DFT results

crystal, space group, theory, result
Al9RhSr, P63/mmc, r2SCAN, K_0 79 GPa
Mo2Fe3Si, P63/mmc, r2SCAN, Mo 4d PDOS per atom integrated over occupied states 5.4; occupied Mo 4d band center relative to the Fermi level -2.62 eV; Fe 3d PDOS per atom integrated over occupied states 6.7; occupied Fe 3d band center relative to the Fermi level -2.87 eV; Si 3p PDOS per atom integrated over occupied states 3.1; occupied Si 3p band center relative to the Fermi level -4.56 eV
NpBaNa2F8, I-4m2, r2SCAN+U, E_hull 24 meV atom⁻¹; mass per unit volume 5.11 g/cm^3
In4Zn2Ba3, C2/m, r2SCAN, real permittivity ε′ at 633 nm -4.6; ε_2 at 633 nm 21
InNbTi6, Pm-3, r2SCAN, formation energy -0.04 eV atom⁻¹
GaNiBi2O6, R3, r2SCAN+U shifted to the HSE06 gap, ordinary refractive index at 589 nm 2.58; refractive index along the c axis at 589 nm 2.36
Nb2Ba3S7, I4/mmm, r2SCAN+rVV10, elastic stiffness C11 154 GPa; elastic stiffness C12 44.2 GPa; elastic stiffness C13 40.3 GPa; elastic stiffness C33 135 GPa; elastic stiffness C44 27.6 GPa; elastic stiffness C66 36.5 GPa
Rh5NbTi6, Immm, r2SCAN, mean Ti Bader volume 9.8 Å3; mean Nb Bader volume 18.3 Å3; mean Rh Bader volume 20.5 Å3